Calculated properties

Be2AsN3 in Cmc21 by DFT-r2SCAN → density 4.328 g/cm³, mean distance to the nearest neighbour 1.754 Å, lattice constant a 8.713 Å, lattice constant b 5.016 Å, lattice constant c 4.740 Å, mean distance from As to its 4 nearest neighbours 1.804 Å
AgHg2BSe4 in I-4, (100) surface, 8.6 Å film by DFT-PBEsol → surface energy 0.34 J/m²
Zr$_{6}$FeSb$_{2}$ in P-62m, Ti incorporated on the Zr sublattice (13-fold site), 5.56% Ti doping by DFT-PBEsol → density of states within about 0.4 eV of the Fermi level 0.965 states/eV per atom
SrInAlTe4 in P4/nbm, (100) surface, 12.4 Å film by r2SCAN+rVV10 → surface energy 0.32 J/m²
Au$_{2}$Ag$_{8}$Zn, (001) thin film, film thickness ~12 Å, plane indexed on the ordered lattice, Cd replacing the outermost Ag atoms by rMS-RPBEl → work function 3.91 eV
trigonal Li$_{2}$ZrF$_{6}$, (11-20)-oriented surface, 10.0 Å thick by DFT-PBEsol → electron affinity 2.30 eV
CaPd4P2 in P42/mnm, La substituting for Ca, 25% La by DFT-r2SCAN → lattice constant a 7.832 Å, lattice constant c 3.706 Å, mean distance from the doped site to its 20 nearest neighbours 3.313 Å, change in volume per atom 1.127 %
IrCo$_{2}$NiGa$_{4}$ in R-3m, (11-20)-oriented surface, 6.2 Å thick by DFT-PBEsol → surface energy 1.48 J/m²
Pt in Fm-3m, Bi substituting for Pt, 1 in 27 by DFT-r2SCAN → density of states within about 0.4 eV of the Fermi level 1.334 states/eV per atom
Pt8Ge in I4/mmm, (110) surface, 11.7 Å film by r2SCAN+SOC → density of states within about 0.2 eV of the Fermi level 1.047 states/eV per atom
ordered In$_{0.5}$Al$_{0.5}$P$_{0.75}$As$_{0.25}$ in Fmm2, neutral As-on-In antisite defect, supercell size: 32 atoms, reference: pure elements by PBEsol+D3(BJ) (remark: doubtful: it includes the strain energy of another functional's geometry) → defect formation energy 1.82 eV
B$_{3}$P$_{2}$As in P3m1 by PET-OMat-S (machine-learned potential) → volume 12.5 Å³ per atom